formula  space group  method  remark  result
ZrSi  Fm-3m  DFT (r2SCAN)  -  aggregate compressional wave velocity VP 6.031 km/s; speed of sound (shear waves, polycrystal) 3.154 km/s; ΘD (elastic) 388.9 K
SnHfO3  R3m  vdW-DF-C09  doubtful: it includes the strain energy of another functional's geometry  formation enthalpy -2.83 eV/atom